{"formula": "(-111) face of monoclinic-phase HfO2 hydroxylated to 2.3 terminal and 2.3 bridging OH nm⁻² with 2.3 coadsorbed H2O nm⁻²", "case": "surface Hf atom (bonded to 6 O; 2.3 Å below the adsorbate-free surface's top heavy atom) beside intact adsorbed Hf(NMe2)4, coverage 0.76 per nm²", "xc": "PBEsol ΔSCF on r²SCAN+rVV10 geometries", "remark": "its lab check passed, but had no case like this; at best metastable, as a reacted form is lower; a bond of the surface opens; less sure for a transition metal in a compound", "Hf 4f7/2 CLS relative to the substrate component [eV]": 0.05}
{"formula": "HfF4(100)", "case": "reaction Hf(OiPr)3* + F* + iPrOH(g) → Hf(OiPr)4* + HF(g) at a top Hf atom (originally bonded to 6 F), 1.52 nm² cell", "xc": "RPBE//r²SCAN+rVV10", "remark": "not checked against measurements; a state may be metastable", "ΔE_rxn for the ligand-uptake step [eV]": -0.22}
{"formula": "Ge dangling bond back-bonded to three Ge atoms near the Al2O3/Ge(001) interface", "case": "0.7 Å into the Ge from interface 1, the upper (001) face of Ge against Al2O3, total charge 0, reaction: among the atoms of Ge-H + HF, a step that breaks Ge-F, Ge-H, Ge-O, Al-O, O-Al and O-H and forms Ge-O, Ge-O, Ge-F, Al-O, Al-O, Al-F and H-H", "xc": "DFT (r2SCAN)", "remark": "one path at one site in one model; a more direct path may be much lower; an end point may not be fully relaxed; may include a change elsewhere in the stack; more than one step, with one saddle converged; the path dips below its start; only H's modes are counted; not checked against measurements", "zero-point energy of the transition state minus that of the reactant state, with hydrogen [eV]": -0.081, "ΔE_ZPE‡ (forward, D) [eV]": -0.057, "zero-point contribution to the barrier of the back reaction with hydrogen [eV]": 0.028, "ZPE correction to the reverse activation energy (D) [eV]": 0.020, "zero-point energy of the products minus that of the reactants, with hydrogen [eV]": -0.109, "ZPE correction to the reaction energy (D) [eV]": -0.077}
{"formula": "SiH3Cl adsorbed on (111)-oriented, Ni/Si-terminated NiSi after prior adsorption of 1.7 CH2CHCH2 per nm²", "case": "1.16 nm² cell", "xc": "rev-vdW-DF2", "minimum bond length from adsorbed-species silicon to surface nickel [Å]": 2.36, "shortest Si_ads–Si_surf distance [Å]": 2.74, "minimum bond length from adsorbed-species hydrogen to surface nickel [Å]": 1.52, "length of the longest Si-H bond within the adsorbed species [Å]": 1.80, "r(Si–Cl) within the adsorbate [Å]": 2.13}
{"formula": "gas-phase adduct of InF3 with CH3CH2OH preceding protonolysis to In(CH3CH2O)F2 and HF", "case": "singlet", "xc": "ωB97X-D3(BJ)", "H–F separation for the bond created by the reaction [Å]": 2.72, "Mayer bond order of the H–F bond formed in the reaction": 0.00}
{"formula": "Sn_Ru substitutional defect in amorphous Ru46W28N26", "case": "mean over sites", "xc": "DFT (r2SCAN)", "remark": "not checked against measurements; a learned potential made the glass; only 1 site gave a value; sites were chosen for an easy hop of the host's atom", "binding energy of the solute–V_Ru pair at neighbouring sites (positive = bound) [eV]": 0.68}
{"formula": "β-Si3N4(0001) (NH2: 6.0 nm⁻², NH: 6.0 nm⁻²)", "case": "band of the symmetric N-H stretch of weakly hydrogen-bonded NH2 bonded to Hf and Si (the higher in wavenumber of 2 such; one mode per cell) at the reacting site after the step N-HfCl2(NH2)* + NH3 → N-HfCl(NH2)2* + HCl (earlier: HfCl4 binds at N-H and loses Cl as HCl, then NH3 replaces the grafted group's Cl with NH2, releasing HCl), 1.5 nm² cell", "xc": "rev-vdW-DF2", "remark": "the product may have lower forms", "average bond length for the stretching mode [Å]": 1.021}
{"formula": "clean GaN(10-10) but for one Mg atom in the closest like top site not directly bonded to the site", "case": "reaction H* + H* → H2(g) (recombinative desorption) at two bonded surface atoms (Ga-H and N-H), 1.32 nm² cell", "xc": "transition-state theory on RPBE//r²SCAN+rVV10", "remark": "r2SCAN+rVV10 missed its lab check on barriers", "log10 k (k in s⁻¹) at 700 °C": 2.3, "log10 k (k in s⁻¹) at 900 °C": 4.2, "log10 k (k in s⁻¹) at 1100 °C": 5.6}
{"formula": "an extra H atom in amorphous W2C", "case": "mean over cells, most stable site half filled in equilibrium with ideal H2 gas", "xc": "DFT (r2SCAN)", "remark": "not checked against measurements; a learned potential made the glass", "log10 gas pressure (bar, 25 °C)": 5.2, "log10 gas pressure (bar, 100 °C)": 5.5, "log10 gas pressure (bar, 400 °C)": 6.2}
{"formula": "diffusion of Nb through the fcc Rh lattice", "xc": "RPBE", "remark": "the same calculation in r2SCAN missed its lab check", "Arrhenius activation energy for diffusion, including any point-defect formation term [eV]": 3.43}
{"formula": "Si(100)-(2×1), with one Cl on each dimer atom", "case": "Cl atom (in AlCl2; bonded to Al; one of 2 alike) of reacted AlMeCl2 (split into AlCl3 (with Cl from the slab, with no bond to the surface) and CH3 (on Si)), coverage 0.85 per nm²", "xc": "HSE06 ΔSCF on r²SCAN+rVV10 geometries", "remark": "not checked against measurements; other products may be lower", "core-level Cl 2p3/2 binding-energy shift (relative to Cl bonded to Al in gaseous AlMeCl2) [eV]": -0.92}
{"formula": "alpha-cristobalite SiO2 (101) surface carrying 4.9 × 10¹⁴ single silanols/cm²", "case": "band of the symmetric Ru-C stretch of C bonded to O and Ru (one mode per cell) at the reacting site after the step O-H* + RuCpEt(CO)2 → O-Ru(C5H5)(CO)2* + C2H6, 1.6 nm² cell", "xc": "r²SCAN+rVV10", "remark": "such values missed their lab check in r2SCAN+rVV10; the product may have lower forms; less sure, as it couples to atoms that were held", "harmonic wavenumber [cm^-1]": 494, "harmonic vibrational frequency upon H-to-D isotopic substitution [cm^-1]": 492}
{"formula": "Al at the coherent interface of Ir(111) with Ru(0001)", "case": "one solute atom per 0.77 nm², matched at 1:1 surface cells, rotated by 0°, Ru strained by 0.5% and 0.5%", "xc": "RPBE", "remark": "the same calculation in r2SCAN missed its lab check; an idealized interface, with no sites tried inside the Ru; the conductor would break within itself first", "Rice-Wang change in work of separation per solute atom, solute on the Ir fracture surface (negative if embrittling) [eV]": -0.34}
{"formula": "amorphous In-Ga-Zn-O (In:Ga:Zn = 1:3:6)", "case": "Ga atom (neighbours O at 1.85, 1.87 and 1.88 Å; H at 1.64 Å; nearest metal Zn at 3.07 Å; 1.64 Å from the defect) at an O vacancy holding one H (charge +1; as H on metal; the missing O was bonded to 1 Ga and 3 Zn; nearest metals Ga at 1.8 Å, Zn at 2.0 Å, Zn at 2.3 Å, Zn at 2.8 Å and Ga at 3.4 Å)", "xc": "HSE06 on r²SCAN geometries", "remark": "such values missed their lab check; a learned potential made the glass", "C_Q(⁷¹Ga) [MHz]": -12.6, "EFG asymmetry parameter η": 0.52}
{"formula": "solid La(C5HMe4)3 (C5HMe4 has SMILES Cc1c(C)c(C)[cH-]c1C)", "case": "molecular crystal, space group R-3, 2 formula units per primitive cell, hypothetical packing copied from the Ce analogue", "xc": "rev-vdW-DF2", "remark": "this method missed its lab check on differences between like compounds; melting and decomposition are ignored; this method overstates metal-organics' vapor pressures, on average over tenfold; this functional's sublimation energies depend on the pseudopotentials", "common logarithm of the equilibrium vapor pressure in Pa at 25 °C": -8.8, "common logarithm of the equilibrium vapor pressure in Pa at 200 °C": 0.8, "common logarithm of the equilibrium vapor pressure in Pa at 250 °C": 2.3, "common logarithm of the equilibrium vapor pressure in Pa at 300 °C": 3.6, "temperature at which the vapour pressure of the solid reaches 1 Torr [K]": 516}
{"formula": "As dangling bond (backed by one Al, one Ga and one In) near the interface of Al2O3 on As-terminated In0.5Ga0.5As(001)", "case": "1.1 Å into the In0.5Ga0.5As from interface 1, the upper As-terminated (001) face of In0.5Ga0.5As against Al2O3, total charge 0, reaction: among the atoms of As-H + HF, a step that breaks As-H, Al-O and F-H and forms As-As, O-Al, O-Al, Al-O, Al-O and H-H", "xc": "DFT (r2SCAN)", "remark": "one path at one site in one model; a more direct path may be much lower; an end point may not be fully relaxed; may include a change elsewhere in the stack; not checked against measurements", "energy barrier from the initial state to the transition state [eV]": 0.03, "barrier height for the reverse reaction [eV]": 1.53}